Simulation summary

At the HSE06 level, N on O's site next to Si on Y's site in cubic Y2O3 (Ia-3) (charge +3, spin 1/2, on the Y site with 6 O at a mean 2.28 Å, about C1 symmetry, nucleus: O with 3 Y at 2.17 to 2.19 Å, 2.99 Å from the atom with the most spin) shows an oxygen-17 hyperfine interaction tensor eigenvalue closest to zero of -2.29 MHz, a ¹⁷O principal hyperfine coupling constant (middle by magnitude) of -2.36 MHz, a ¹⁷O A-tensor eigenvalue of largest magnitude of -14.7 MHz and a core spin-polarisation contribution to A_iso(¹⁷O) of 3.28 MHz. At the HSE06 level, substitutional Ir on the Hf site in monoclinic HfO2 (P21/c, #14) (charge +2, spin 3/2, about C1 symmetry, nucleus: O with 1 Ir at 1.93 Å and 2 Hf at 2.13 Å, 1.93 Å from the atom with the most spin) (remark: the ground state is unsure) shows an oxygen-17 hyperfine interaction tensor eigenvalue closest to zero of -0.74 MHz, a ¹⁷O principal hyperfine coupling constant (middle by magnitude) of 4.02 MHz, a ¹⁷O A-tensor eigenvalue of largest magnitude of -17.6 MHz and a core spin-polarisation contribution to A_iso(¹⁷O) of 5.61 MHz.